Computed values

Compound & Functional & Remark & log10 of the fraction of collisions leading to reaction at 100 °C (high-pressure limit) & log10 of the fraction of collisions leading to reaction at 200 °C (high-pressure limit) & log10 of the fraction of collisions leading to reaction at 300 °C (high-pressure limit) & log10 of the fraction of collisions leading to reaction at 400 °C (high-pressure limit) \\
\hline
reaction of MoO(OH)₃Cl with H₂O to form MoO(OH)₄ and HCl in the gas phase & transition-state theory with Eckart tunneling on ωB97M-V//ωB97X-D3(BJ) & this method missed its lab check on rates & -6.1 & -5.8 & -5.6 & -5.5 \\
the gas-phase protolysis Si(CH3)4 + CH3OH → Si(CH3)3(OCH3) + CH4 & transition-state theory with Eckart tunneling on ωB97M-V//ωB97X-D3(BJ) & this method missed its lab check on rates & -30.5 & -25.0 & -21.5 & -18.9 \\